{"formula": "hexagonal Ag2InGaO4", "sg": "No. 187", "xc": "GGA-PBE", "average volume per atom [Å3/atom]": 14}
{"formula": "cubic Li2InSn", "sg": "No. 225", "xc": "GGA-PBEsol", "average volume per atom [Å3/atom]": 19}
{"formula": "Ga4Te2SeS", "sg": "P3m1", "case": "+1.2% biaxial strain in the (0001) plane", "xc": "PET-MAD-S 1.6+D3(BJ) (machine-learned potential)", "average volume per atom [Å3/atom]": 27}
{"formula": "CuPt-ordered In0.5Ga0.5Sb", "case": "under uniaxial strain of +2.4% in the [0001] direction", "xc": "SevenNet-0 (machine-learned potential)", "average volume per atom [Å3/atom]": 34}